According to transition-state theory on r²SCAN+rVV10, the reaction Sn-O + H2O → Sn-OH + H-O of one molecule with one Sn-O bond in amorphous ZnSnO3 (at one 2.02 Å bond picked for a low transition state, with the attacked Sn bonded to 5 O, and the leaving O to 1 Zn and 2 Sn at angles of 117° and 141° to the bond) (remark: not checked against measurements; a learned potential made the glass; other bonds change too; may be several orders of magnitude too high; the search is unsure in glasses with a metal; includes the molecule's move from another atom, where it may react more easily; rough, as the saddle's unstable mode wasn't resolved; no tunnelling or back reaction) has a decadic logarithm of the rate coefficient in s⁻¹ for a molecule in the site neighbouring the bond at 25 °C of 5.8. At the r²SCAN+rVV10 + harmonic transition-state theory on rescaled rev-vdW-DF2 geometries and vibrations level, O out-diffusion at the stepped Rh(211) surface (7 O adatoms per cell (9.9 nm⁻²), the most weakly bound one resurfacing from its preferred site at most 2.15 Å deep to its preferred surface site while the rest remain adsorbed) (remark: not checked against measurements; the slab may have a lower magnetic state; metastable, as a structure with another adatom moved lies lower; rough, as the saddle is mainly a motion of other atoms; the saddle leads to a state with another adatom moved; almost no barrier, so only a formal rate) shows a lg(k/s⁻¹) at 200 °C of 13.0, a lg(k/s⁻¹) at 300 °C of 13.0 and a lg(k/s⁻¹) at 400 °C of 13.1. At the r²SCAN+rVV10 + harmonic transition-state theory on rescaled rev-vdW-DF2 geometries and vibrations level, sulfur in-diffusion at Pd(111) (sulfur at 1.7 atoms per nm², moving from its lowest energy minimum at depths up to 2.15 Å to its lowest at depths of 2.15 to 4.3 Å) (remark: not checked against measurements; a host atom moved far off its site; the saddle leads to a state with a displaced host atom) shows a lg(k/s⁻¹) at 200 °C of -5.0, a lg(k/s⁻¹) at 300 °C of -1.9 and a lg(k/s⁻¹) at 400 °C of 0.3. According to RPBE + harmonic transition-state theory on rescaled rev-vdW-DF2 geometries and vibrations, inward migration of N at the (0001) surface of ferromagnetic Co (N overlayer of areal density 10.5 nm⁻² (5 atoms per cell), most weakly held atom penetrating from its optimal site on the surface to its optimal site no more than 2.15 Å beneath it, remainder left adsorbed) (remark: not checked against measurements; a lower route may have been missed) has a lg(k/s⁻¹) at 200 °C of 4.2, a lg(k/s⁻¹) at 300 °C of 5.7 and a lg(k/s⁻¹) at 400 °C of 6.8. At the transition-state theory on r²SCAN+rVV10 level, the reaction Sn-O + H2 → Sn-H + H-O of one molecule with one Sn-O bond in SnO2 glass (scission of a representative 2.03 Å bond, with 6 O around the attacked tin and 3 Sn around the leaving oxygen, whose other bonds lie 107° and 127° from it) (remark: not checked against measurements; a learned potential made the glass; the search is unsure in glasses with a metal; reducing the cations instead may be far more favourable; the attacked bond doesn't fully break; no tunnelling or back reaction) shows a decadic logarithm of the rate coefficient in s⁻¹ for a molecule in the site neighbouring the bond at 400 °C of 0.1, a log10 of the reaction rate per bond in s⁻¹ at 400 °C, in equilibrium with the gas at 1 bar of -9.5, a decadic logarithm of the rate coefficient in s⁻¹ for a molecule in the site neighbouring the bond at 900 °C of 5.4 and a log10 of the reaction rate per bond in s⁻¹ at 900 °C, in equilibrium with the gas at 1 bar of -2.6. According to r²SCAN+rVV10 + harmonic transition-state theory on rescaled rev-vdW-DF2 geometries and vibrations, outward O diffusion at CoSi2(110) (Co/Si termination) (4 O adatoms per cell (4.9 nm⁻²), the most weakly bound one resurfacing from its preferred site at most 2.15 Å deep to its preferred surface site while the rest remain adsorbed) (remark: not checked against measurements; a whole plane shifted sideways, so it may depend on the slab's size) has a lg(k/s⁻¹) at 200 °C of 4.9, a lg(k/s⁻¹) at 300 °C of 6.4 and a lg(k/s⁻¹) at 400 °C of 7.4. At the RPBE + harmonic transition-state theory on rescaled rev-vdW-DF2 geometries and vibrations level, outward diffusion of N at the Al/Ir-terminated IrAl(110) surface (the most weakly bound atom of an adsorbed layer of 5.9 N atoms/nm² (3 per cell), with the others left on the surface, from its most stable site up to 2.15 Å deep to that on the surface) (remark: not checked against measurements; the layer reconstructs the surface, and other reconstructions may be lower; a lower route may have been missed; the saddle leads to a state with another adatom moved) shows a lg(k/s⁻¹) at 200 °C of 6.7, a lg(k/s⁻¹) at 300 °C of 7.8 and a lg(k/s⁻¹) at 400 °C of 8.5. At the BEEF-vdW + harmonic transition-state theory on rescaled rev-vdW-DF2 geometries and vibrations level, N out-diffusion at Al-terminated NiAl(100) (absorbed N (up to 2.15 Å deep) to adsorbed, each in its lowest-energy site, 1.5 atoms/nm²) (remark: not checked against measurements) shows a lg(k/s⁻¹) at 200 °C of 10.4, a lg(k/s⁻¹) at 300 °C of 10.9 and a lg(k/s⁻¹) at 400 °C of 11.2.